When β-MoGe2 is calculated with r2SCAN+D3(BJ), the electronic DOS in a window of about ±0.4 eV centered on the Fermi energy is 0.193 states/eV per atom.
When monoclinic La3Co2Ni4 in C2/m is calculated with r2SCAN+rVV10+SOC, the electronic DOS in a window of about ±0.4 eV centered on the Fermi energy is 0.818 states/eV per atom.
When hexagonal Ta4GaAlC2 in P-6m2 is calculated with SOGGA, the electronic DOS in a window of about ±0.4 eV centered on the Fermi energy is 0.333 states/eV per atom.
When a neutral Zr-on-Al antisite defect in hexagonal Zr2TiAl3 in P6_3/mmc (36-atom cell) is calculated with r²SCAN (remark: doubtful: the average over energy may be far from the value at the Fermi level itself, and can even change the other way), the electronic DOS in a window of about ±0.4 eV centered on the Fermi energy is 0.853 states/eV per atom.
We ran r2SCAN+D3(BJ) on Se-site S (6-fold site) in rhombohedral Sb10Se3 in R-3m (1 in 12) and found that its electronic DOS in a window of about ±0.4 eV centered on the Fermi energy is 0.143 states/eV per atom.
We ran r2SCAN+SOC on orthorhombic Mo2Ir5Pt in Amm2 and found that its electronic DOS in a window of about ±0.4 eV centered on the Fermi energy is 0.726 states/eV per atom.
When a neutral Ta-site vacancy in tetragonal TaRhZn2 in P4mm (32-atom cell) is calculated with r²SCAN, the electronic DOS in a window of about ±0.4 eV centered on the Fermi energy is 0.443 states/eV per atom.
When a neutral Ni-site vacancy (next to 8 Al, 5 Ni and 1 Pt) in tetragonal PtNi3Al4 in I4/mmm (32-atom cell) is calculated with PBEsol, the electronic DOS in a window of about ±0.4 eV centered on the Fermi energy is 0.426 states/eV per atom.
When Ge-site As in tetragonal CaPtGeSi2 in I4mm (1 in 9) is calculated with r2SCAN+SOC, the electronic DOS in a window of about ±0.4 eV centered on the Fermi energy is 0.259 states/eV per atom.
We ran PBEsol on orthorhombic CrWB8 in Pmmm and found that its electronic DOS in a window of about ±0.4 eV centered on the Fermi energy is 0.126 states/eV per atom, its maximum phonon frequency at Γ (simulation cell) is 985.6 cm⁻¹ and its mixing enthalpy with respect to Pnnm CrB4 and Pnnm WB4 is 21.27 meV/atom.
We ran PBEsol on Nb-site vanadium in cubic Rb2NbCl6 in Fm-3m (1 in 4) and found that its electronic DOS in a window of about ±0.4 eV centered on the Fermi energy is 0.479 states/eV per atom, its spin polarization P close to the Fermi level is 73.40 %, its net spin magnetic moment per cell is 4 Bohr magnetons and its maximum spin magnetic moment on a single atom is 1.654 Bohr magnetons.
We ran HSE06+D3(BJ) on HfZrTaTe6 in Cm and found that its electronic DOS in a window of about ±0.4 eV centered on the Fermi energy is 0.354 states/eV per atom.
When Be2Ru in P63/mmc is calculated with HSE03, the electronic DOS in a window of about ±0.4 eV centered on the Fermi energy is 0.517 states/eV per atom.
We ran r2SCAN+SOC on Sc-site Mg (site 2 of 2) in tetragonal Sc4ZrPd5 in P4/mmm (25% Mg) and found that its electronic DOS in a window of about ±0.4 eV centered on the Fermi energy is 0.656 states/eV per atom.
When Zn substituting for Al (next to 8 Al and 3 Mn) in Mn5Al8 in R3m (1 in 16) is calculated with r²SCAN (remark: doubtful), the electronic DOS in a window of about ±0.4 eV centered on the Fermi energy is 0.511 states/eV per atom, the spin polarization P close to the Fermi level is -26.81 %, the net spin magnetic moment per cell is 16.93 Bohr magnetons and the maximum spin magnetic moment on a single atom is 2.662 Bohr magnetons.
When trigonal PdSn6Bi2 in P31m is calculated with PBEsol, the electronic DOS in a window of about ±0.4 eV centered on the Fermi energy is 0.457 states/eV per atom.